Au3 Mg2 Sn1 Sr3 in Amm2, (010)-oriented surface, 20.2 Å thick film by PBEsol → mean density of states in a window of roughly ±0.2 eV centred on EF 0.630 states/eV per atom
S4 Ta1 W1 in Pmma by r2SCAN+rVV10 → mean density of states in a window of roughly ±0.4 eV centred on EF 0.398 states/eV per atom
corundum-type gallia, (0001)-oriented surface, 4.5 Å thick film by r2SCAN → γ_surf 1.3 J/m²
Pb7 S4 Se3 in C2/m, neutral Se_Pb (site 4 of 4), 42-atom cell, μi = μi(pure element) by OFR2 (remark: doubtful: it includes the strain energy of another functional's geometry) → formation energy E_f 2.4 eV
CrCoP in Pnma, (001) surface, 9.9 Å film by PBEsol → γ_surf 2.6 J/m²
Al4 N8 Sc3 Y1 in Cm by r2SCAN+D3(BJ)-ATM → mean clamped-ion dielectric constant 7.123, zero-frequency electronic refractive index (directional average) 2.669
Al4 Ga1 N5 in I-4, (100)-oriented surface, 7.0 Å thick film by HSE06 → computed min. direct gap 1.721 eV
Co1 Ir1 La6 in R-3, Ni_Co, 1-in-4 replacement by r2SCAN → length of lattice vector a 6.892 angstrom, lattice parameter c 20.01 angstrom, avg. dopant–NN distance (6 neighbors) 2.847 angstrom, relative change in volume per atom 0.282 %